DFT results

- W5Si3 in I4/mcm, W5Si3-type structure, in tension along [001], other stresses relaxed: DFT (PBEsol) (remark: not checked against measurements; in r2SCAN an instability sets in before the peak) engineering tensile strain at peak stress 37.5 %
- amorphous InZnO_x (In/Zn = 5/1), O atom (bonded to 2 In and 1 Zn at 1.92 to 2.12 Å), defect-free, quenched sample 5: r²SCAN with semicore states (remark: such values missed their lab check; a learned potential made the glass) ¹⁷O quadrupolar coupling constant C_Q 3.83 MHz